Relaxed structures from a DFT study of Al on La's site next to a vacancy of La in La2O3 (P-3m1)

They can include metastable forms, forms that only their symmetry keeps from distorting, and reference structures, such as a clean host or a free molecule. Many lattices were held, and may come from another functional. Learned potentials proposed many of the starting structures, and made any amorphous part.

A supercell with the defect (1 Al, 26 La and 42 O atoms, charge -3), relaxed in r2SCAN:
69
Lattice="9.8381 -3.408 0 1.9676 -10.224 -6.127 -1.9676 10.224 -6.127" pbc="T T T"
La 5.91 -1.161 -10.786
La 7.921 -4.657 -10.721
La 1.959 -1.223 -10.707
La 0.013 2.215 -10.723
O 7.847 -2.364 -10.067
O 5.93 1.108 -10.138
O 9.811 -5.653 -9.989
O 3.97 -2.346 -9.988
O 2.01 1.08 -10.014
O 7.853 -4.632 -8.272
O 5.881 -1.12 -8.335
O 0.036 2.272 -8.296
O 3.96 2.268 -8.339
O 7.856 2.281 -8.284
O 6.339 -8.166 -8.203
O 3.873 -4.607 -8.175
O 1.954 -1.196 -8.156
O 9.37 -8.246 -7.768
La 9.759 -5.847 -7.705
La 1.817 -5.75 -7.695
La 7.865 -2.294 -7.653
La 2 1.123 -7.66
La 3.912 4.594 -7.68
La 5.922 -5.74 -7.583
La 3.964 -2.314 -7.613
La 5.934 1.141 -7.628
La -0.014 4.58 -7.62
O 7.849 -0.308 -6.287
O 5.597 3.617 -6.25
O 0.265 7.011 -6.296
O 3.908 6.996 -6.279
O 4.062 -6.986 -6.168
O 5.924 -3.435 -6.197
O 4.004 0.088 -6.176
O 1.931 3.511 -6.172
O 1.88 -3.487 -6.127
O -1.925 10.138 -6.105
O 10.113 -10.527 -5.981
O 5.621 -10.411 -6.017
O 9.823 -3.376 -6.02
O 7.778 -6.52 -5.896
La 5.932 -7.968 -4.659
La 9.808 -7.961 -4.745
La 1.928 -1.099 -4.662
La 5.972 -1.011 -4.685
La 4.032 2.324 -4.705
La 3.896 -4.511 -4.618
La 7.878 -4.536 -4.601
La -0.023 2.291 -4.614
La 1.854 5.643 -4.562
O 3.982 -2.203 -4.054
O 5.94 1.208 -4.092
O 1.956 -5.674 -3.964
O 5.828 -5.658 -3.954
O 2.06 1.208 -3.989
O 9.876 -5.711 -3.946
O 7.803 -2.187 -3.879
O 0.035 4.473 -3.875
O 3.867 4.526 -3.885
O 1.939 -1.088 -2.284
Al 5.955 1.18 -2.307
O 3.881 -4.476 -2.247
O 7.901 -4.497 -2.18
O 0.055 2.199 -2.164
O 5.932 -0.621 -2.112
La 9.855 -5.674 -1.481
La 3.941 -2.171 -1.522
La 7.841 -2.194 -1.483
La 2.096 1.111 -1.52

A supercell with the defect (1 Al, 26 La and 42 O atoms, charge -3), relaxed in HSE06:
69
Lattice="9.8381 -3.408 0 1.9676 -10.224 -6.127 -1.9676 10.224 -6.127" pbc="T T T"
La 5.913 -1.181 -10.778
La 7.936 -4.662 -10.701
La 1.959 -1.219 -10.708
La 0.007 2.2 -10.713
O 7.847 -2.363 -10.055
O 5.933 1.094 -10.147
O 9.82 -5.64 -9.967
O 3.965 -2.353 -9.992
O 2.015 1.081 -10.009
O 7.86 -4.636 -8.255
O 5.876 -1.135 -8.35
O 0.038 2.264 -8.294
O 3.968 2.277 -8.339
O 7.851 2.28 -8.276
O 6.343 -8.154 -8.227
O 3.855 -4.61 -8.172
O 1.961 -1.192 -8.148
O 9.377 -8.243 -7.79
La 1.805 -5.766 -7.699
La 9.765 -5.848 -7.704
La 7.862 -2.293 -7.652
La 2.011 1.122 -7.674
La 5.929 1.112 -7.653
La 3.913 4.603 -7.684
La 5.917 -5.728 -7.584
La 3.962 -2.321 -7.627
La -0.008 4.575 -7.636
O 7.82 -0.329 -6.298
O 0.26 7.028 -6.301
O 3.911 7.046 -6.306
O 4.106 -7.015 -6.179
O 5.908 -3.443 -6.21
O 4.021 0.097 -6.199
O 1.924 3.538 -6.179
O 5.562 3.667 -6.215
O 1.857 -3.5 -6.116
O -1.938 10.105 -6.077
O 10.142 -10.559 -6.002
O 5.593 -10.421 -6.043
O 9.828 -3.374 -5.995
O 7.768 -6.522 -5.872
La 9.813 -7.949 -4.717
La 1.922 -1.091 -4.652
La 5.967 -1.006 -4.678
La 4.039 2.342 -4.704
La 5.936 -7.952 -4.648
La 3.892 -4.498 -4.6
La 7.876 -4.542 -4.595
La -0.022 2.272 -4.601
La 1.841 5.628 -4.543
O 3.972 -2.202 -4.056
O 5.93 1.211 -4.111
O 1.958 -5.684 -3.961
O 2.069 1.212 -3.998
O 9.875 -5.711 -3.941
O 5.82 -5.648 -3.947
O 7.798 -2.188 -3.885
O 0.042 4.451 -3.867
O 3.858 4.54 -3.871
O 1.927 -1.08 -2.292
Al 5.959 1.188 -2.328
O 3.873 -4.472 -2.248
O 7.901 -4.5 -2.191
O 0.061 2.184 -2.168
O 5.933 -0.615 -2.139
La 9.857 -5.664 -1.491
La 3.926 -2.167 -1.516
La 7.834 -2.192 -1.497
La 2.119 1.118 -1.531

A supercell with the defect (1 Al, 26 La and 42 O atoms, charge -3), relaxed in PBEsol:
69
Lattice="9.8381 -3.408 0 1.9676 -10.224 -6.127 -1.9676 10.224 -6.127" pbc="T T T"
La 5.914 -1.192 -10.781
La 7.941 -4.663 -10.697
La 1.957 -1.213 -10.71
La 0.008 2.196 -10.71
O 5.928 1.085 -10.149
O 9.827 -5.637 -9.951
O 3.962 -2.357 -9.997
O 7.849 -2.365 -10.049
O 2.019 1.087 -10.006
O 5.874 -1.146 -8.368
O 0.039 2.263 -8.287
O 3.973 2.285 -8.343
O 7.849 2.284 -8.291
O 6.332 -8.142 -8.217
O 3.853 -4.611 -8.178
O 7.863 -4.642 -8.244
O 1.964 -1.187 -8.146
O 9.391 -8.24 -7.777
La 1.815 -5.78 -7.688
La 9.777 -5.844 -7.693
La 2.021 1.127 -7.672
La 5.932 1.096 -7.663
La 3.913 4.612 -7.684
La 5.91 -5.723 -7.581
La 3.964 -2.322 -7.628
La 7.857 -2.295 -7.648
La -0.011 4.575 -7.645
O 7.782 -0.315 -6.328
O 0.245 7.04 -6.32
O 3.909 7.041 -6.31
O 4.093 -7.009 -6.184
O 5.902 -3.44 -6.227
O 4.036 0.098 -6.212
O 1.934 3.544 -6.175
O 5.553 3.69 -6.201
O 5.578 -10.427 -6.057
O 1.864 -3.493 -6.102
O -1.932 10.09 -6.064
O 10.147 -10.577 -6.012
O -0.006 0.032 -5.981
O 7.777 -6.542 -5.845
La 9.806 -7.94 -4.716
La 1.923 -1.093 -4.659
La 5.961 -1.004 -4.683
La 4.038 2.35 -4.711
La 5.939 -7.939 -4.645
La 3.883 -4.496 -4.605
La 7.879 -4.54 -4.599
La -0.008 2.258 -4.6
La 1.846 5.621 -4.541
O 3.972 -2.201 -4.055
O 5.921 1.211 -4.11
O 1.953 -5.688 -3.958
O 5.818 -5.641 -3.953
O 2.075 1.212 -4.001
O 9.876 -5.706 -3.941
O 7.801 -2.185 -3.899
O 0.05 4.435 -3.859
O 3.859 4.544 -3.86
O 3.868 -4.475 -2.254
O 1.928 -1.077 -2.303
Al 5.956 1.188 -2.315
O 7.901 -4.497 -2.201
O 0.062 2.172 -2.176
O 5.935 -0.629 -2.138
La 9.864 -5.658 -1.497
La 3.92 -2.169 -1.519
La 7.827 -2.193 -1.505
La 2.125 1.118 -1.53

A supercell with the defect (1 Al, 26 La and 42 O atoms, charge -3), relaxed in RPBE:
69
Lattice="9.8381 -3.408 0 1.9676 -10.224 -6.127 -1.9676 10.224 -6.127" pbc="T T T"
La 5.913 -1.163 -10.788
La 7.935 -4.664 -10.716
La 1.957 -1.224 -10.711
La 0.007 2.21 -10.724
O 7.845 -2.371 -10.06
O 5.931 1.106 -10.144
O 9.821 -5.69 -9.996
O 3.969 -2.349 -9.994
O 2.008 1.082 -10.019
O 7.867 -4.635 -8.263
O 5.879 -1.12 -8.333
O 0.035 2.269 -8.295
O 3.962 2.272 -8.332
O 7.853 2.281 -8.273
O 6.337 -8.156 -8.207
O 3.865 -4.611 -8.183
O 1.955 -1.193 -8.159
O 9.387 -8.243 -7.763
La 9.773 -5.851 -7.711
La 1.818 -5.752 -7.699
La 2 1.126 -7.662
La 3.914 4.601 -7.675
La 5.919 -5.732 -7.584
La 3.965 -2.317 -7.614
La 7.864 -2.291 -7.648
La 5.935 1.139 -7.624
La -0.022 4.578 -7.611
O 7.853 -0.295 -6.291
O 0.246 7.008 -6.294
O 3.91 7.005 -6.293
O 4.073 -6.985 -6.177
O 5.917 -3.441 -6.211
O 4.005 0.09 -6.171
O 1.922 3.514 -6.165
O 5.607 3.624 -6.244
O 1.885 -3.487 -6.129
O -1.935 10.123 -6.087
O 10.096 -10.541 -5.98
O 5.628 -10.411 -6.024
O -0.005 0.039 -6.009
O 7.77 -6.536 -5.885
La 5.935 -7.963 -4.659
La 9.807 -7.96 -4.746
La 1.928 -1.094 -4.661
La 5.97 -1.004 -4.682
La 4.037 2.329 -4.705
La 3.891 -4.509 -4.613
La 7.881 -4.542 -4.604
La -0.022 2.291 -4.613
La 1.842 5.638 -4.562
O 3.984 -2.203 -4.052
O 5.969 1.229 -4.114
O 1.951 -5.678 -3.968
O 2.067 1.216 -3.986
O 5.825 -5.652 -3.95
O 9.879 -5.716 -3.949
O 7.799 -2.191 -3.889
O 0.005 4.484 -3.883
O 3.866 4.535 -3.889
O 1.934 -1.084 -2.28
Al 5.963 1.186 -2.313
O 3.876 -4.478 -2.239
O 7.903 -4.498 -2.184
O 0.057 2.196 -2.16
O 5.929 -0.627 -2.122
La 9.855 -5.678 -1.472
La 3.936 -2.174 -1.518
La 7.835 -2.198 -1.488
La 2.106 1.116 -1.52
